Calculated properties

At the SevenNet-l3i5 (machine-learned potential) level, Y6SiC2I6 [C2/m, no. 12] (remark: doubtful: it includes the strain energy of another functional's geometry) shows a mixing enthalpy with respect to R-3m Y2CI2 and R-3m Y2SiI2 of 25.16 meV atom⁻¹.